First-principles data

Calculations on carbon atom occupying an interstitial hole at the Σ3 (112)[11̄0] symmetric tilt CSL boundary in CsCl-structure RuAl (areal solute density 1/0.87 nm⁻²) with RPBE (remark: not checked against measurements) yield an energy of the solute at its most stable segregation site minus that at an interstitial site in bulk RuAl of -1.31 eV.